We ran HSEsol on HfNi$_2$Si$_2$ [I4/mmm, no. 139] (at 20 GPa) and found that its frequency of the lowest Γ-point optical mode (negative values denote imaginary frequencies) is 175.2 cm^-1.

When Ti$_2$W$_2$N$_3$ [I4/mmm, no. 139] is calculated with PBEsol+DMFT, the computed E$_{gap}$ is 0.00 eV.